DFT results

hafnon (HfSiO<sub>4</sub>), neutral Si on the Hf site (SiHf), supercell of 36 atoms
functional: r²SCAN
avg. 1NN radial relaxation around the defect (+ outward, − inward): -0.046 Å
maximum displacement of a host atom from its unrelaxed position: 0.412 Å

Ti<sub>2</sub>Si<sub>3</sub> (Fmmm), neutral Si-site vacancy (VSi) (site 1 of 2), supercell of 30 atoms
functional: r²SCAN
avg. 1NN radial relaxation around the defect (+ outward, − inward): -0.028 Å
maximum displacement of a host atom from its unrelaxed position: 0.299 Å

ZnTa<sub>2</sub>N<sub>4</sub> (Fd-3m), neutral Zn-site vacancy (VZn), supercell of 28 atoms
functional: r²SCAN
avg. 1NN radial relaxation around the defect (+ outward, − inward): 0.086 Å
maximum displacement of a host atom from its unrelaxed position: 0.088 Å

Fe<sub>15</sub>Pd (Pm-3m), neutral Fe-site vacancy (VFe) (site 4 of 4), supercell of 32 atoms
functional: r²SCAN
remark: doubtful: the result may have an error that comes from the set-up or the analysis
avg. 1NN radial relaxation around the defect (+ outward, − inward): -0.040 Å

ordered Sn<sub>0.25</sub>Ge<sub>0.375</sub>Si<sub>0.375</sub> (Amm2), neutral Sn-site vacancy (VSn), supercell of 32 atoms
functional: r²SCAN
avg. 1NN radial relaxation around the defect (+ outward, − inward): -0.747 Å
maximum displacement of a host atom from its unrelaxed position: 2.443 Å

TiPdNi<sub>4</sub> (F-43m), neutral Pd on the Ti site (PdTi), supercell of 24 atoms
functional: r²SCAN
avg. 1NN radial relaxation around the defect (+ outward, − inward): 0.016 Å
maximum displacement of a host atom from its unrelaxed position: 0.030 Å

Ti<sub>2</sub>NbSi<sub>2</sub> (P4/mbm), neutral Nb-site vacancy (VNb), supercell of 30 atoms
functional: r²SCAN
avg. 1NN radial relaxation around the defect (+ outward, − inward): -0.035 Å
maximum displacement of a host atom from its unrelaxed position: 0.044 Å

Cs2NbSBr5 (I4mm), neutral Br vacancy (site 1 of 2), 36-atom cell
functional: r²SCAN
avg. 1NN radial relaxation around the defect (+ outward, − inward): 0.169 Å
maximum displacement of a host atom from its unrelaxed position: 0.227 Å

Ca<sub>2</sub>NiC<sub>2</sub> (P-3m1), neutral C-site vacancy (VC), supercell of 30 atoms
functional: r²SCAN
avg. 1NN radial relaxation around the defect (+ outward, − inward): -0.774 Å
maximum displacement of a host atom from its unrelaxed position: 0.926 Å

FeNi<sub>5</sub> (Amm2), neutral Fe-site vacancy (VFe), supercell of 36 atoms
functional: GGA-PBEsol
avg. 1NN radial relaxation around the defect (+ outward, − inward): -0.034 Å
maximum displacement of a host atom from its unrelaxed position: 0.106 Å

VMo<sub>4</sub>Ge<sub>3</sub> (C2/c), neutral Mo on the vanadium site (Mo<sub>V</sub>), supercell of 32 atoms
functional: r²SCAN
avg. 1NN radial relaxation around the defect (+ outward, − inward): 0.041 Å
maximum displacement of a host atom from its unrelaxed position: 0.051 Å

LaCu<sub>2</sub>Zn<sub>10</sub> (P-1), neutral Cu-site vacancy (VCu), supercell of 26 atoms
functional: r²SCAN
avg. 1NN radial relaxation around the defect (+ outward, − inward): -0.032 Å
maximum displacement of a host atom from its unrelaxed position: 0.104 Å

Y<sub>4</sub>O (Pm-3m), neutral Y-site vacancy (VY) (12-fold site), supercell of 35 atoms
functional: r²SCAN
avg. 1NN radial relaxation around the defect (+ outward, − inward): -0.017 Å
maximum displacement of a host atom from its unrelaxed position: 0.212 Å

shandite-type Pd<sub>3</sub>Pb<sub>2</sub>Se<sub>2</sub>, neutral Se-site vacancy (VSe), supercell of 28 atoms
functional: r²SCAN
avg. 1NN radial relaxation around the defect (+ outward, − inward): -0.051 Å
maximum displacement of a host atom from its unrelaxed position: 0.211 Å

BaSr<sub>2</sub>Mn<sub>2</sub>Si<sub>4</sub>O<sub>14</sub> (C2), neutral Si-site vacancy (VSi) (site 2 of 2), supercell of 46 atoms
functional: HSE
remark: doubtful
avg. 1NN radial relaxation around the defect (+ outward, − inward): 0.314 Å
maximum displacement of a host atom from its unrelaxed position: 0.475 Å

CuCr<sub>5</sub>Se<sub>8</sub> (I-4m2), neutral Se-site vacancy (VSe) (next to 3 Cr and 1 Cu), supercell of 28 atoms
functional: r²SCAN
avg. 1NN radial relaxation around the defect (+ outward, − inward): 0.280 Å
maximum displacement of a host atom from its unrelaxed position: 0.607 Å

NbMoSe<sub>2</sub>Te<sub>2</sub> (P-6m2), neutral Mo on the Te site (MoTe), supercell of 24 atoms
functional: r2SCAN+rVV10
avg. 1NN radial relaxation around the defect (+ outward, − inward): -0.186 Å
maximum displacement of a host atom from its unrelaxed position: 0.187 Å

K<sub>3</sub>InCl<sub>6</sub> (R-3), neutral Cl-site vacancy (VCl), supercell of 30 atoms
functional: r²SCAN
avg. 1NN radial relaxation around the defect (+ outward, − inward): -0.303 Å
maximum displacement of a host atom from its unrelaxed position: 1.369 Å

Ti<sub>2</sub>NbMn<sub>3</sub> (P4/mmm), neutral Mn-site vacancy (VMn) (next to 4 Nb and 4 Ti), supercell of 24 atoms
functional: r²SCAN
remark: doubtful
avg. 1NN radial relaxation around the defect (+ outward, − inward): -0.044 Å
maximum displacement of a host atom from its unrelaxed position: 0.065 Å

Nb3Ru7Ir2 (P-4m2), neutral Ir vacancy, 48-atom cell
functional: r²SCAN
avg. 1NN radial relaxation around the defect (+ outward, − inward): -0.027 Å
maximum displacement of a host atom from its unrelaxed position: 0.047 Å

Ti2NbAl9 (I4/mmm), neutral Nb-on-Ti antisite, 48-atom cell
functional: r²SCAN
avg. 1NN radial relaxation around the defect (+ outward, − inward): 0.010 Å
maximum displacement of a host atom from its unrelaxed position: 0.013 Å

Fe<sub>7</sub>Ni (I4/mmm), neutral Ni on the Fe site (NiFe) (site 2 of 3), supercell of 32 atoms
functional: r²SCAN
avg. 1NN radial relaxation around the defect (+ outward, − inward): -0.001 Å
maximum displacement of a host atom from its unrelaxed position: 0.021 Å

PrCoGe (P4/nmm), neutral Pr vacancy, 24-atom cell
functional: GGA-PBEsol
remark: doubtful
avg. 1NN radial relaxation around the defect (+ outward, − inward): -0.037 Å
maximum displacement of a host atom from its unrelaxed position: 0.074 Å

Ag9Al2Sn (P4/mmm), neutral Ag vacancy (site 1 of 4), 24-atom cell
functional: r²SCAN
avg. 1NN radial relaxation around the defect (+ outward, − inward): -0.025 Å
maximum displacement of a host atom from its unrelaxed position: 0.041 Å

RuNi<sub>3</sub>Si<sub>4</sub> (R3), neutral Ni on the Si site (NiSi) (next to 5 Ni, 2 Ru and 6 Si), supercell of 32 atoms
functional: r²SCAN
avg. 1NN radial relaxation around the defect (+ outward, − inward): -0.010 Å
maximum displacement of a host atom from its unrelaxed position: 0.268 Å

KTaO<sub>3</sub> (C2/m), neutral O-site vacancy (VO) (site 2 of 3), supercell of 30 atoms
functional: HSE
avg. 1NN radial relaxation around the defect (+ outward, − inward): 0.122 Å
maximum displacement of a host atom from its unrelaxed position: 0.123 Å

CaPtP (P2<sub>1</sub>3), neutral P-site vacancy (VP), supercell of 24 atoms
functional: r²SCAN
avg. 1NN radial relaxation around the defect (+ outward, − inward): -0.568 Å
maximum displacement of a host atom from its unrelaxed position: 0.586 Å

LiBa<sub>5</sub>Nb<sub>4</sub>O<sub>15</sub> (R-3m), neutral Ba-site vacancy (VBa) (site 1 of 3), supercell of 25 atoms
functional: r²SCAN
avg. 1NN radial relaxation around the defect (+ outward, − inward): 0.025 Å
maximum displacement of a host atom from its unrelaxed position: 0.115 Å

InAl5N6 (P3m1), neutral N vacancy (site 6 of 6), 48-atom cell
functional: GGA-PBEsol
avg. 1NN radial relaxation around the defect (+ outward, − inward): -0.026 Å
maximum displacement of a host atom from its unrelaxed position: 0.355 Å

Cs<sub>2</sub>Sr<sub>2</sub>AsBi (P4mm), neutral As-site vacancy (VAs), supercell of 24 atoms
functional: HSE
avg. 1NN radial relaxation around the defect (+ outward, − inward): 0.020 Å
maximum displacement of a host atom from its unrelaxed position: 0.269 Å

Sr5Si2Bi (I4/mcm), neutral Bi vacancy, 32-atom cell
functional: r²SCAN
avg. 1NN radial relaxation around the defect (+ outward, − inward): 0.026 Å
maximum displacement of a host atom from its unrelaxed position: 0.173 Å

LiMnO4 (Cmcm), neutral Mn-on-Li antisite, 48-atom cell
functional: r²SCAN
avg. 1NN radial relaxation around the defect (+ outward, − inward): -0.137 Å
maximum displacement of a host atom from its unrelaxed position: 0.147 Å